Computed values

According to r²SCAN-L, a VB(001) slab (Pnma) (thickness t = 6.4 Å) has an E_vac − EF of 4.36 eV.

At the hybrid DFT (HSE06) level, a Sc₄Au₂AgGa(112̄0) slab (R3̄m) (thickness t = 11.9 Å) shows an E_vac − EF of 3.83 eV.

According to r²SCAN+rVV10, the (100) surface of Mo4Cr3 (I4/mmm) (7.5 Å film) has an E_vac − EF of 4.15 eV.

According to DFT (r2SCAN), a (101) film of ScZrSe (about 10 Å thick (on the ordered crystal's own axes)) has an E_vac − EF of 3.48 eV.

At the vdW-DF2 level, the (010) surface of Sc3Rh (Pnma) (12.6 Å film) shows an E_vac − EF of 2.33 eV.

According to DFT (r2SCAN), the (001) surface of IrRh2 (I41/amd) (22.8 Å film) has an E_vac − EF of 5.37 eV.

According to DFT (LDA), a (010) slab of Ag₃O₄ (ca. 9 Å thick, outermost oxygen exchanged for sulfur) (remark: doubtful) has an E_vac − EF of 5.94 eV.

At the hybrid DFT (HSE06) level, a ScPt₂In(110) slab (Fm3̄m) (thickness t = 11.5 Å) shows an E_vac − EF of 4.14 eV.